Computed values

[LDA] monoclinic In3Ga2AlSb6 in No. 3, O(i)^{×}, supercell size: 24 atoms, reference: pure elements (remark: doubtful: it includes the strain energy of another functional's geometry): formation enthalpy = -2.70 eV
[rVV10] trigonal Ti2MnTe6 in No. 164, Ti(Mn)^{×}, supercell size: 36 atoms, reference: pure elements: formation enthalpy = -1.22 eV
[optB88-vdW] tetragonal Ca2ZnSn in No. 123, V(Ca)^{×}, supercell size: 32 atoms, reference: pure elements (remark: doubtful: it includes the strain energy of another functional's geometry): formation enthalpy = 2.13 eV
[r2SCAN] infinite-layer BaCuO2, V(Ba)^{×}, supercell size: 32 atoms, reference: pure elements: formation enthalpy = 7.87 eV